[DFT-HSE06] Cs₃Te₁₈Tm₁₁ (space group C2/m, monoclinic) (remark: 4f levels left out): calculated smallest direct gap = 1.53 eV, calculated band gap with SOC = 1.19 eV, calculated Eg^dir (with SOC) = 1.31 eV
[DFT-HSE06] BBaGaO₄ (space group Pccn, orthorhombic): calculated smallest direct gap = 5.77 eV, calculated band gap with SOC = 5.78 eV
[GW (G0W0@r2SCAN)] Ca2MgAsP (space group Cmc21): calculated smallest direct gap = 2.77 eV, QP weight at the VBM = 0.76, Z factor at the conduction band edge = 0.78, calculated band gap with SOC = 2.56 eV, calculated Eg^dir (with SOC) = 2.72 eV
[DFT-HSE06] C₉H₉N₃O₄ (space group P1̄, triclinic): calculated smallest direct gap = 5.10 eV, calculated band gap with SOC = 5.01 eV
[GW (G0W0@r2SCAN)] BaMo₂O₁₂P₂ (space group P2₁/c, monoclinic): calculated smallest direct gap = 5.65 eV, QP weight at the VBM = 0.77, Z factor at the conduction band edge = 0.78, calculated band gap with SOC = 5.59 eV, calculated Eg^dir (with SOC) = 5.64 eV
[DFT-HSE06] CuLa₂LiO₂S₂ (space group P4̄m2, tetragonal): calculated smallest direct gap = 3.33 eV, calculated band gap with SOC = 3.32 eV
[DFT-HSE06] Am₂O₄V (space group I4/mmm, tetragonal): calculated smallest direct gap = 0.69 eV
[DFT-HSE06] C₃₄H₂₂N₆O₁₄Zn₄ (space group P1̄, triclinic): calculated smallest direct gap = 4.18 eV, calculated band gap with SOC = 4.17 eV